Calculated properties

At the PBEsol level, cubic MgBa2H6 (Fm-3m, #225) shows a calculated minimum direct band gap of 2.239 eV. According to r2SCAN+D3(BJ)-ATM, PdCu5 (P-62m) has a density of states within about 0.2 eV of the Fermi energy of 0.329 states/eV per atom. According to RPA@r2SCAN, tetragonal VGe2 (I4/mmm, #139) has a ΔH_f of -0.1 eV atom⁻¹. At the r2SCAN level, tetragonal TiTaSi2P2 (P4mm, #99) shows a product of resistivity and electron mean free path along the c direction of 54.12 10⁻¹⁶ Ω m². According to r2SCAN, orthorhombic AuLuSrSTe2 (Cmcm, #63) has a ρ of 7.620 g/cc, an average nearest-neighbor distance of 2.751 Å, a lattice constant a of 4.279 Å, a lattice parameter b of 14.49 Å, a unit cell dimension c of 10.50 Å and an average Lu-site bond length (10 nearest neighbors) of 3.151 Å. At the MACE-MPA-0 (machine-learned potential) level, hexagonal Ni2La2GeP (P-6m2, #187) shows a ΔH_f of -0.9 eV atom⁻¹. According to r2SCAN+D3(BJ), wurtzite BP (uniaxial strain ∥ [0001]: -3.6%) has an E_strain of 24.46 meV/atom and a uniaxial stress σ (positive in tension) of -19.48 GPa. According to r2SCAN, BaCaFe (P21/m) has an average Fe-site bond length (2 nearest neighbors) of 2.456 Å. According to MN15-L, tetragonal GaAgMg2Te4 (I-42m, #121) has a calculated band gap of 1.9 eV. At the PBEsol+D3(BJ)-ATM level, cubic Mg4TeSe3 (Pm-3m, #221) ((111) plane strained biaxially by -2%) shows a calculated minimum direct band gap of 1.154 eV. At the HSE06 level, orthorhombic Ag5Ti3 (Amm2, #38) shows a net spin moment of 0.5 μ_B/atom. At the Stillinger-Weber (force field) level, trigonal ZnCd2SeTe2 (P3m1, #156) shows an elastic stiffness constant C44 of 22.37 GPa, a VRH Poisson's ratio of 0.294, a polycrystalline longitudinal sound velocity of 3.783 km/s, an isotropic aggregate V_S of 2.043 km/s and an elastic-constant Debye temperature T_D of 218.5 K. According to r2SCAN, BeHg3Te2S2 (Cmm2) has a ρ of 7.119 g/cc, an average nearest-neighbor distance of 2.404 Å, a lattice constant a of 8.484 Å, a lattice parameter b of 8.674 Å, a unit cell dimension c of 5.897 Å and an average Te nearest-neighbor distance of 2.533 Å. According to PET-OMAD-S (machine-learned potential), monoclinic ZnHg2Cd2Se5 (Cm, #8) ((001) plane strained biaxially by +1.5%, remaining dimensions unchanged) has an E_strain of 4.251 meV/atom and an average in-plane stress (tensile positive) of 1.620 GPa. At the HISS level, hexagonal Zn6TiMg2 (P6/mmm, #191) shows a density of states within about 0.2 eV of the Fermi energy of 0.411 states/eV per atom. At the HSE06 level, monoclinic Mo2YLaN6 (Pm, #6) (uniaxial strain ∥ [001]: -2.4%) shows a calculated band gap of 2.3 eV. According to r2SCAN+D3(BJ), tetragonal Al2CuSe4 (I-42m, #121) (remark: doubtful: it includes the strain energy of another functional's geometry) has a ΔH_f of -0.7 eV atom⁻¹. At the r2SCAN level, orthorhombic Ta2Hf2C3N (Pmmm, #47) shows a ΔH_f of -1.1 eV atom⁻¹. At the MACE-MPA-0 (machine-learned potential) level, triclinic Bi3SbO8 (P-1, #2) shows a mean atomic volume of 15 A^3/atom. According to PBEsol, InGa5NPSb4 (Pmm2) (remark: without LO-TO splitting) has a maximum zone-center phonon frequency (no LO-TO splitting) of 568 1/cm. At the MS-PBEl level, cubic CrGe (P213, #198) shows a density of states within about 0.2 eV of the Fermi energy of 0.705 states/eV per atom, a degree of spin polarisation around E_F of 2.72 % and a maximum atom-resolved spin moment of 1.861 μB. According to r2SCAN, tetragonal CoLaBaO4 (I4mm, #107) has a ΔH_f of -2.6 eV atom⁻¹. At the HSE06 level, trigonal GaNbHfC (P-3m1, #164) shows a calculated band gap of 0.0 eV. Experiment gives CuMg2 (Fddd) a band gap of 0 eV (metallic, no gap). At the r2SCAN+rVV10 level, hexagonal CuMg2 (P63/mmc, #194) shows a calculated band gap of 0.0 eV. At the PET-OMAD-S (machine-learned potential) level, orthorhombic TiGeO4 (Cmmm, #65) (with the lattice vectors of HfGeO4) shows a lowest ω_opt(Γ) (< 0 if imaginary) of -133.8 1/cm. According to PET-OMat-S (machine-learned potential), tetragonal ScGeSb (P4/nmm, #129) (remark: without LO-TO splitting) has a maximum zone-center phonon frequency (no LO-TO splitting) of 200 1/cm. At the HSE06 level, Mg2HfZr3In6 (I4mm) (at 3 GPa) shows a mean atomic volume of 21 A^3/atom. According to LDA, LaAlF6 (R-3) has a calculated minimum direct band gap of 6.772 eV. According to PBEsol, orthorhombic SnS (Pnma, #62) (uniaxial strain ∥ [001]: +1.2%) has an E_strain of 0.185 meV/atom and a uniaxial stress σ (positive in tension) of 0.291 GPa. At the HSE06 level, Nb4GaC2P (P-6m2) shows a mean atomic volume of 14 A^3/atom. According to HSE06+BSE, rhombohedral AlGaB2N4 (R3m, #160) (at 20 gigapascals) has an exciton binding energy (lowest direct state) of 0.491 eV, an optical gap (lowest bright exciton) of 4.654 eV and a RI at 589 nm (incl. excitons) of 2.194. According to HSE06+BSE, monoclinic InNaAs2O7 (C2, #5) has a RI at 589 nm (incl. excitons) of 1.874.